{"compound": "Heusler ZrCo2Al (110) surface", "system": "film thickness 4.2 Å", "method": "GGA-PBEsol", "N(E) within ~0.2 eV of E_F [states/eV per atom]": 0.656, "maximum site-projected spin moment [μB]": 0.000}
{"compound": "tetragonal BeZn3S4 (100) surface", "space_group": "I-42m", "system": "film thickness 10.5 Å", "method": "vdW-DF2", "calculated bandgap energy [eV]": 1.2}
{"compound": "orthorhombic NaPd3Si2", "space_group": "Imm2", "system": "neutral V_Si defect (site 1 of 2), 36 atoms per supercell", "method": "HSE", "N(E) within ~0.4 eV of E_F [states/eV per atom]": 0.219}
{"compound": "orthorhombic TaRhCu2Ni2", "space_group": "Imm2", "method": "r²SCAN", "N(E) within ~0.4 eV of E_F [states/eV per atom]": 0.697, "VRH shear modulus G [GPa]": 105.2, "VRH-averaged elastic modulus E [GPa]": 274.6, "mixing energy relative to TaRhNi4 and TaRhCu4 in the F-43m structure [meV per atom]": 13.59, "Hill-averaged Poisson ratio": 0.306, "v_L (polycrystal) [km/s]": 5.608}
{"compound": "orthorhombic La5IrGa2", "space_group": "Pbam", "system": "neutral V_La defect (next to 1 Ir), pure-element reservoirs, 32-atom supercell", "method": "GGA-PBEsol", "defect formation energy [eV]": 2.7}
{"compound": "triclinic Ta3WMo8", "space_group": "P1", "system": "Ti_Mo defect (site 1 of 8), 1/16 substitution", "method": "HSE", "N(E) within ~0.4 eV of E_F [states/eV per atom]": 0.410}
{"compound": "monoclinic BaH2I2O7", "space_group": "C2/c", "system": "Br_O defect (site 4 of 4), 1/14 substitution", "method": "HSE", "remark": "doubtful: a missing or small moment may come from starting with too little spin, or none", "calculated largest spacing between adjacent energy levels near the Fermi level [eV]": 2.373, "calculated energy gap between occupied and unoccupied states [eV]": 0.000, "total spin magnetic moment of the cell [μB]": 0.000, "maximum site-projected spin moment [μB]": 0.000}
{"compound": "tetragonal Y3ScAl4", "space_group": "P4/mmm", "method": "AM05", "N(E) within ~0.2 eV of E_F [states/eV per atom]": 0.391}
{"compound": "orthorhombic HfNbN2 (110) surface", "space_group": "Pbcm", "system": "film thickness 8.0 Å", "method": "GGA-PBEsol", "N(E) within ~0.2 eV of E_F [states/eV per atom]": 0.504}
{"compound": "Mo2GaC MAX phase", "system": "S_C defect, 1/8 substitution", "method": "r²SCAN", "N(E) within ~0.4 eV of E_F [states/eV per atom]": 0.530}
{"compound": "monoclinic CrIrNi (010) surface", "space_group": "P2_1/m", "system": "film thickness 8.3 Å", "method": "r²SCAN", "surface energy γ [J m⁻²]": 2.6}
{"compound": "tetragonal Ca3In12Sn", "space_group": "P4/mmm", "system": "Mg_In defect (site 3 of 5), 1/24 substitution", "method": "HISS", "N(E) within ~0.4 eV of E_F [states/eV per atom]": 0.395}
{"compound": "tetragonal Ti4O5", "space_group": "I4/m", "lab value": "a = 6.594 Å (ordered tetragonal superstructure, long annealed at 700 and 400 C)", "method": "r²SCAN", "unit-cell parameter a [Å]": 6.596, "unit cell dimension c [Å]": 4.144}
{"compound": "tetragonal Ta2WCu (110) surface", "space_group": "P4/mmm", "system": "film thickness 6.9 Å", "method": "r²SCAN", "average nearest-neighbour interatomic distance [Å]": 2.688, "height difference between the highest and lowest nuclei in the film [Å]": 4.534, "minimum nearest-neighbour distance [Å]": 2.680}
{"compound": "rutile SnO2", "space_group": "P42/mnm", "lab value": "electron mass = 0.3 m_e (density-of-states)", "method": "r²SCAN", "electron band mass [m_0]": 0.21}
{"compound": "triclinic Nb2O5", "space_group": "P-1", "system": "Al_Nb defect, 1/8 substitution", "method": "HSE", "calculated energy gap between occupied and unoccupied states [eV]": 1.186, "total spin magnetic moment of the cell [μB]": 2, "maximum site-projected spin moment [μB]": 1.114}
{"compound": "orthorhombic Ti6W3CoNi2", "space_group": "Cmmm", "method": "GGA-PBEsol", "v_L (polycrystal) [km/s]": 5.282, "transverse sound velocity v_t of the polycrystalline aggregate [km/s]": 2.547, "θ_D from the mean sound velocity [K]": 351.1}
{"compound": "beta-TeO3", "system": "In_Te defect, 1/8 substitution", "method": "PBEsol+SOC", "total spin magnetic moment of the cell [μB]": 3, "maximum site-projected spin moment [μB]": 0.261, "largest orbital moment magnitude on any atom [μB]": 0.002}
{"compound": "triclinic Ge6SSe4Te", "space_group": "P1", "system": "As_Te defect, 1/4 substitution", "method": "HSE", "remark": "doubtful: it relaxed to a cell whose proportions differ from the given one's by over 8%", "calculated largest spacing between adjacent energy levels near the Fermi level [eV]": 0.319, "calculated energy gap between occupied and unoccupied states [eV]": 0.000}
{"compound": "CsIrS2", "space_group": "P63/mmc", "system": "Sb substituting for S, 1 in 16", "method": "GGA-PBEsol", "remark": "doubtful: the moment doesn't fit the electron count, so bands are partly filled on this k-mesh", "total spin magnetic moment of the cell [μB]": 0.778, "maximum site-projected spin moment [μB]": 0.114}
{"compound": "Ti2PdCu2Zn2", "space_group": "R-3m", "system": "(10-11) surface, 10.8 Å film", "method": "HSE", "N(E) within ~0.2 eV of E_F [states/eV per atom]": 0.411, "spin polarisation of the electronic states near the Fermi level [%]": 4.37, "maximum site-projected spin moment [μB]": 1.357}
{"compound": "monoclinic WSn3S5Se3", "space_group": "Cm", "system": "neutral W_Sn defect (next to 5 S and 1 Se), 24 atoms per supercell", "method": "r2SCAN+SOC", "N(E) within ~0.4 eV of E_F [states/eV per atom]": 0.225}
{"compound": "trigonal Zr3Ir2RhAl3", "space_group": "P31m", "system": "neutral V_Al defect, pure-element reservoirs, 27-atom supercell", "method": "r2SCAN+SOC", "remark": "doubtful: it includes the strain energy of another functional's geometry", "defect formation energy [eV]": 2.8}
{"compound": "cubic Ni3AgAl4", "space_group": "Im-3m", "method": "r²SCAN", "ρ [g/cm³]": 6.353, "average nearest-neighbour interatomic distance [Å]": 2.553, "average distance from Ni to its 8 nearest neighbors [Å]": 2.553, "average distance from Ag to its 8 nearest neighbors [Å]": 2.553}